Computed values

Task: estimate the PBEsol result for Co2Al5 in R-3m.
Answer: net magnetization 0.15 μ_B/atom

Q: What does rVV10 give for orthorhombic ordered W0.5Mo0.5Te2 in Cmm2?
A: The V/N is 27.1 Å3/atom.

Task: estimate the PET-OMat-S (machine-learned potential) result for P substituting for Te in Mg2CdHgTe4 in I-4 (1 in 16).
Answer: energy of substitution 1.14 eV

Q: What does PBEsol give for tetragonal ordered SrSe0.75Te0.25 in I4/mmm?
A: The bulk modulus B is 43 GPa.